Simulation summary

r2SCAN meta-GGA gives Ni at the Σ3 (111)[1-10] symmetric tilt grain boundary in bcc W (interstitial, 1.44 solute atoms per nm²) a shortest Ni-W distance of 2.28 Å, a Bader charge of the Ni solute of -0.70 e and an expansion normal to the boundary, relative to the clean one of 0.15 Å.